The reaction O(surface) + F2(g) → 2 F(surface) + 1/2 O2(g) on initially bare bixbyite In2O3(111), after replacing 3.4 O per nm² by 2 F each (1.78 nm² cell) was studied in rev-vdW-DF2//r2SCAN+rVV10 (remark: not checked against measurements; a rebuilt layer, which a real surface needn't reach), where its ΔEr averaged over coverage from 0 to this value equals -4.52 eV.
Within optB88-vdW//rev-vdW-DF2, scission of chemisorbed SiF into F and Si adatoms on Si-terminated TaSi2(10-12) (remark: not checked against measurements) is found to have a ΔrE for separately adsorbed species of 0.12 eV.
The step along [1-210] (that of faces tilted towards (10-10)) on the (10-11) surface of Ru in P63/mmc (unreconstructed, terrace ending in a close pair of planes, one layer high, from the vicinal (30-32) surface with terraces 13.4 Å wide, second lowest-energy edge termination in PBEsol, whose least coordinated atom is Ru with 6 neighbours) was studied in LDA on rescaled PBEsol geometries (remark: the same calculation in r2SCAN+rVV10 missed its lab check; depends on the convention for the terraces' area, here their perpendicular projection), where its step formation energy E_step per unit cell along the step equals 851 meV and its step energy per unit length equals 318.3 meV/Å.
the (0001) surface of GaN, three quarters of its topmost gallium atoms capped by NH2 and the remainder by NH3, after exchanging 8.6 NH2 per square nanometer for fluorine (lateral cell area of 1.05 nm²) was studied in HSE06//r2SCAN+rVV10 (remark: the polar slab has an unscreened field), where its valence band maximum of the slab's upper half relative to vacuum equals -7.94 eV and its lowest empty level of the top half of the slab, measured from vacuum equals -3.67 eV.
A Ga atom (bonded to 4 O; 3.52 Å from the defect) at an O vacancy (charge 0; the missing O was bonded to 3 Ga; nearest metals Ga at 1.6 Å, Ga at 1.8 Å, Ga at 2.4 Å, Zn at 2.7 Å and Ga at 3.5 Å) in a-In–Ga–Zn–O with cation ratio In:Ga:Zn = 1:2:1 was studied in r2SCAN (remark: not checked against measurements; a learned potential made the glass; with the core hole its sign may differ), where its initial-state Ga 1s core-level binding energy shift relative to the Ga average in the defect-free film equals 0.08 eV and its initial-state Ga 1s core-level binding energy shift relative to the same atom in the defect-free structure equals 0.25 eV.
The reaction P-O + NH3 → P-NH2 + H-O of one molecule with one P-O bond in P-doped silica glass (PSG, atomic P/Si = 1/8, Si32P4O74 supercell) (product state for one 1.58 Å P–O bond chosen for a low-energy transition state, attacked P bonded to 4 O, leaving O bonded to 2 P with a bond angle of 132°) was studied in r2SCAN+rVV10 (remark: the glass is a bond-switching model), where its distance of the departing oxygen atom from the attacked phosphorus atom equals 3.00 Å, its P–N_mol distance at the attacked P equals 1.61 Å, its N(molecule)–H(transferred) distance equals 3.05 Å and its distance between the leaving O and the transferred H equals 0.98 Å.
B2 RuGa in #221 (r2SCAN-relaxed structure) was studied in r2SCAN with spin–orbit coupling + Boltzmann transport with a constant mean free path (remark: the same calculation in r2SCAN missed its lab check), where its apparent carrier conc. n_Hall at 295 K (from magnitude of avg. RH) equals 4.33 ×10²² cm⁻³ and its ratio of Hall mobility to mean free path (in nm) at 295 K equals 2.43 cm²/(V s).
the silver–hafnium neutral-atom pair in isolation (lowest-energy state found, with respect to the isolated atoms) was studied in scalar-relativistic LDA (remark: not checked against measurements; lacks spin-orbit coupling, which matters here), where its interatomic potential at 1.8 Å equals 4.422 eV, its interatomic potential at 2 Å equals 0.368 eV, its interatomic potential at 2.2 Å equals -1.385 eV and its interatomic potential at 2.4 Å equals -2.044 eV.
Within optB88-vdW//rev-vdW-DF2, the dissociation of adsorbed PO into adsorbed O and P on Al/Ni-terminated NiAl(110) (remark: not checked against measurements) is found to have a ΔrE for separately adsorbed species of -0.91 eV.
an extra Cu atom in amorphous SiOₓ with x = 1.75 (charge 0, mean over cells) was studied in r2SCAN (remark: the glass is a bond-switching model), where its total magnetization at the diffusion saddle point equals 1 Bohr magnetons, its closest-atom distance from Cu in the transition-state configuration for migration equals 2.25 Å and its host strain energy at the saddle point of the hop equals 0.14 eV.
cubic Li2IrIn in #216 (r2SCAN-relaxed structure) was studied in PBEsol, where its resistivity–mean free path product, constant-λ approximation equals 11.5 ×10⁻¹⁶ Ω m².
Within HSE06-D3//r2SCAN+rVV10, AlCl3/α-cristobalite SiO2(101) with 4.9 NH2 nm⁻² (coverage 0.61 × 10¹⁴ cm⁻², molecular state) (remark: not checked against measurements; counts from the monomer, though the vapour can be largely dimers; the surface is metastable, as it has a lower form) is found to have an E_slab+ads − E_slab − E_ads,free of -2.44 eV.